Computed values

HSE06 hybrid DFT run on AgSnTlS3 (Cmcm), -1.6% biaxial strain in the (001) plane finished: calculated bandgap energy = 1.0 eV